TmVO4 in I41/amd; r2SCAN; κph,a (300 K, r2SCAN BTE): 6.89 W/m-K; component of the lattice thermal conductivity tensor along b at 300 K (DFT-r2SCAN, BTE): 6.89 W/m-K; c-axis phonon thermal conductivity κph at T = 300 K (Boltzmann transport equation, r²SCAN meta-GGA): 8.45 W/m-K; mean free path above which phonons carry half of the heat at 300 K (Boltzmann transport, r²SCAN): 29.9 nm; isotropic average of the lattice thermal conductivity tensor at 300 K without isotopic disorder (phonon Boltzmann equation, r2SCAN meta-GGA): 7.42 W/m-K; four-phonon scattering fraction for heat-carrying modes at 300 K from the Boltzmann transport equation with r2SCAN: 6.7 %
WGe2 in I4/mmm; r2SCAN; D_calc: 12.10 g/cm3; energy relative to competing phases: 127 meV atom⁻¹; cohesive energy per atom: 5.12 eV per atom; Fermi-level density of states: 0.19 per eV per atom [experiment: density 12.1 g/cm³ (MoSi2 type, X-ray density, Ge-rich limit of homogeneity range, X-ray powder diffraction)]
LiMg6 in R-3; anisotropic Eliashberg theory in r2SCAN; anisotropic Migdal–Eliashberg critical temperature Tc (r²SCAN, SOC-corrected where applicable): 0.0 K
beta-Ga2Se3; PBEsol, with the gap widened to HSE06's; ion-clamped dielectric constant (Eg increased to the HSE06 value): 6.8; ε_static (Eg widened to the HSE06 value): 10.6
Tb2Al in No. 62; r2SCAN; formation enthalpy: -0.35 eV per atom
ordered Mg0.2Zn0.8Se in No. 156; AMSET without the carriers' screening of phonons (r2SCAN's bands fitted to HSE06's, with spin-orbit coupling); n-type carrier mobility at 900 K computed with AMSET: 68 cm2/V·s; AMSET-calculated power factor (PF) at 900 K, maximised over electron concentration: 3.9 μW/(cm K²); Seebeck coefficient calculated with AMSET at 900 K and an electron concentration of 10¹⁹ cm⁻³: -202 μV/K; zT_max (n-type, 900 K, assumed κ_lat): 0.27; μe (AMSET, 900 K, second-best axis): 74 cm2/V·s; inverse electron lifetime due to polar phonons in the impurity-free crystal at 900 K: 132.5 per ps
Zn3Ga2Se6 in No. 5, temperature: 300, grain: 20; Boltzmann equation in r2SCAN; average κL at 300 K (BTE, r2SCAN): 7.44 W/m-K; worst-direction phonon thermal conductivity kph at 300 K (Boltzmann transport, r2SCAN): 7.27 W/m-K; ratio of maximum to minimum directional lattice thermal conductivity at 300 K from the Boltzmann transport equation with the r2SCAN functional: 1.05; mean relative phonon linewidth at 300 K (BTE, r2SCAN): 0.93 %; proportion of κL due to wave-like phonon tunnelling at 300 K (Boltzmann equation, r2SCAN): 1.38 %; average lattice thermal conductivity at 300 K for a grain size of 20 nm (r2SCAN): 1.79 W/m-K
Ba2Bi3 in No. 71, (101) slab; r2SCAN+rVV10; electron work function: 3.07 eV
Y4AlN3 in No. 194; r2SCAN; formation enthalpy: -1.51 eV per atom
Zn2ScSbO6 in No. 146, (0001) slab; r2SCAN (remark: may be polar); surface energy γ: 1.56 J/m2
Ti2GaGe3 in No. 38; PBEsol with the coupling to phonons; electronic heat capacity coefficient γel: 5.55 mJ/(mol K²)
Pr5Os2Ag in No. 140; PBEsol; V/N: 26.6 Å^3/atom